CaCu5-type Cu₅La by r²SCAN => G-modulus 32 GPa, E 87 GPa
Ni₅Fe₂ (space group C2/c) by r²SCAN => G-modulus 79 GPa, E 209 GPa
CaGeO₃ (space group I4₁/a) by r²SCAN => G-modulus 67 GPa, E 172 GPa [observed: CaGeO3 (perovskite, Pnma): shear modulus = 109 GPa (isotropic aggregate)]
SnMg₃Cs₂P₄ (space group Ibam) by r2SCAN+rVV10 => G-modulus 20 GPa, E 49 GPa
Hf3SbN (space group Cmcm) by r²SCAN => G-modulus 78 GPa, E 201 GPa
NiGeO3 (space group R-3) by r²SCAN => G-modulus 105 GPa, E 271 GPa
Zr₂O (space group Pbcn) by r²SCAN => G-modulus 97 GPa, E 244 GPa
RhFeNb₆ (space group Pm3̄) by r²SCAN => G-modulus 83 GPa, E 217 GPa